Calculated properties

[PBEsol + Landauer transport] asymmetric 48.9° grain boundary (1 -4 0)/(-10 -2 7) (Σ51) in fcc Rh (remark: the same calculation in r2SCAN missed its lab check): specific resistance = 0.464 fΩ m², mean electron reflection probability (incident from the (1 -4 0) grain) = 52.6 %, mean electron reflection probability (incident from the (-10 -2 7) grain) = 51.7 %, Landauer conductance per area = 1.122 ×10¹⁵ S/m²
[CCSD(T)//PBE0-D3(BJ)] gas-phase reaction GaH2I → GaH + HI (remark: not checked against measurements): activation enthalpy at 298 K (one step) = 192.4 kJ/mol